First-principles data

| Formula | Space group | Method | Density of states within about 0.4 eV of the Fermi level [states/eV per atom] |
|---|---|---|---|
| MgLaAgSi2 | I-4m2 | r2SCAN+SOC | 0.365 |